Calculated properties

β-Si3N4(0001) with 6.0 NH2 and 6.0 NH per nm², N atom (in H6HfN3; bonded to 2 H and Hf; accepting an H bond from N; one of 3 alike) of the adsorbed product of the step N-HfCl(NH2)2* + NH3 → N-Hf(NH2)3* + HCl (earlier: HfCl4 binds at N-H and loses Cl as HCl, then NH3 replaces the grafted group's Cl with NH2, releasing HCl (twice)), coverage 0.67 per nm² by r2SCAN ΔSCF on r2SCAN+rVV10 geometries (remark: not checked against measurements; the product may have lower forms) => N 1s binding energy shift relative to N bonded to 3 H in gas-phase NH3 -4.36 eV, N 1s initial-state shift vs. N bound to 3 H in NH3(g) -1.76 eV, core-hole screening part of the N 1s CLS relative to N coordinated to 3 H in an isolated NH3 molecule -2.60 eV
Si(100)-(2×1), with one OH and one H on each dimer, and every OH on the same side of the row, N atom (in a molecule with no bond to the surface; bonded to 2 C and Si; accepting an H bond from O) of intact adsorbed SiMe3(NMe2), coverage 0.85 per nm² by r2SCAN ΔSCF on r2SCAN+rVV10 geometries (remark: not checked against measurements) => N 1s core-level shift relative to N bonded to 2 C and one Si in gas-phase SiMe3(NMe2) -0.14 eV, initial-state component of the N 1s chemical shift with respect to N with one Si and 2 C neighbours in N,N-dimethyltrimethylsilylamine vapour 1.10 eV, electronic relaxation component of the N 1s core-electron binding energy (CEBE) shift from N coordinated by 2 C and one Si in gas-phase N,N-dimethyltrimethylsilylamine -1.24 eV
AlN, nitrogen–hydrogen complex (N_{i}–H_{i}), charge -2, atom: N with 1 N at 1.55 Å and 3 Al at 1.79 to 1.89 Å, part of the defect by PBEsol ΔSCF on r2SCAN geometries (remark: such values missed their lab check) => change in nitrogen 1s binding energy from its perfect-crystal value -1.36 eV
pristine am-InGaZnO4 surface, N atom (bonded to 2 C and Zr, and to Zn of the surface) of intact adsorbed Zr(NMe2)4, adsorption density 0.86 nm⁻² by r2SCAN ΔSCF on r2SCAN+rVV10 geometries (remark: not checked against measurements; one small patch, and a learned potential made the glass; partly dissociated, with a bond stretched by over 18%) => N 1s BE shift vs. N bonded to 2 C and Zr in TDMAZ vapor 1.51 eV, initial-state ΔBE of N 1s (reference: N bonded to 2 C and Zr in Zr(NMe2)4 vapor) 2.56 eV, final-state (screening) part of the N 1s shift (relative to N bonded to 2 C and Zr in gaseous Zr(NMe2)4) -1.05 eV
amorphous SiO2 with a surface OH density of 4.1 nm⁻², N atom (in a molecule with no bond to the surface; bonded to H and 2 Si; accepting an H bond from O, donating an H bond to O) of intact adsorbed SiMe3(NHSiMe3), adsorption density 0.69 nm⁻² by PBEsol ΔSCF on r2SCAN+rVV10 geometries (remark: not checked against measurements; one small patch, and a learned potential made the glass; the surface is metastable, as it has a lower form) => core-level N 1s binding-energy shift (relative to N bonded to H and 2 Si in gaseous SiMe3(NHSiMe3)) 0.11 eV
monoclinic HfO2, vacancy–nitrogen complex (Vac_{O}–N_{O}), charge +1, on the O site with 3 Hf at 2.04 to 2.14 Å and the O site with 4 Hf at 2.14 to 2.25 Å, atom: N with 4 Hf at 2.07 to 2.29 Å and 1 O at 2.64 Å, part of the defect by PBEsol ΔSCF on r2SCAN geometries (remark: such values missed their lab check) => ΔEB(N 1s) relative to N_O (q = -1) 0.89 eV
4H-SiC(0001) with each outermost Si capped by one OH, N atom (in C8H25HfN4; bonded to 2 C and Hf) of reacted Hf(NMe2)4 (turned into C8H25HfN4 (with H from the slab, on O)), adsorption density 1.02 nm⁻² by r2SCAN ΔSCF on r2SCAN+rVV10 geometries (remark: not checked against measurements; an idealized termination; other products may be lower) => ΔEB(N 1s) vs. N bonded to 2 C and 1 Hf in Hf(NMe2)4(g) -0.67 eV, initial-state N 1s binding energy shift (vs. N bound to 2 C and Hf in gaseous TDMAH) 0.29 eV, core-hole screening contribution to the N 1s core-level shift with respect to N bound to 2 C and Hf in gas-phase TDMAH -0.96 eV
Si2N2O (space group Cmc21), N on O's site next to interstitial H, charge 0, atom: N with 1 H at 1.02 Å and 2 Si at 1.71 Å, part of the defect by PBEsol ΔSCF on r2SCAN geometries (remark: such values missed their lab check) => change in nitrogen 1s binding energy from its perfect-crystal value 0.01 eV